crystal  symmetry  system  theory  compression modulus [GPa]
V6CoPd  Pm-3  -  SevenNet-l3i5 (machine-learned potential)  217
NiCu7  I4/mmm  -  GFN1-xTB (tight binding)  74
ZnMg5Se4Te2  P3m1  -  DFT (PBEsol)  45
Ta4Co7Ag  R-3m  -  EAM (force field)  183
Ca2Ni3CuSnSi  P3m1  on the lattice of Ca2Ni3CuSiGe  DFT (r2SCAN)  91
Rh2Ga2Sn  P-3m1  -  hybrid DFT (HSE06)  150
V3GaC  Pm-3m  -  DFT (PBEsol)  206
Ba4Cu8SnBiAs6  I-42m  -  PET-OMat-S (machine-learned potential)  63
C5H13Cl3N2Mg  P21  -  SevenNet-0+D3(BJ) (machine-learned potential)  15
ordered Cs0.5Rb1.5S  P-4m2  -  vdW-DF-C09  21
Mn2Cd5Ga  Pbam  -  DFT (PBEsol)  79
CuNi3Au3In3  P3m1  -  SevenNet-l3i5 (machine-learned potential)  102
Gd2MoO2  I4/mmm  -  PET-OMat-S (machine-learned potential)  39
Cu2HgGeS3Se  Cm  -  PET-OMAD-S (machine-learned potential)  72
MgBeMn2Te4  Cm  -  DFT (PBEsol)  42
Al5CuSe6S2  R3m  -  PET-MAD-S 1.6 (machine-learned potential)  81
Hf3Ru2Ni  I4/mmm  ordered, space group I4/mmm, 67% unlike pairs  MACE-MPA-0 (machine-learned potential)  172
MgPbHg2Te4  I-42m  -  PET-MAD-S 1.6+D3(BJ) (machine-learned potential)  36
CdPtAu6  I4/mmm  -  DFT (r2SCAN)  153
TaNi3AlGa  P4mm  -  PET-OMat-S (machine-learned potential)  172
HfPt2S6  P-31m  -  DFT (LDA)  43
Mg2LaRh  Cmcm  -  PET-MAD-S 1.6 (machine-learned potential)  49
Mg3WAu12  P4/mmm  -  EAM (force field)  127
Ti2SnSe6  P-31m  -  rev-vdW-DF2  36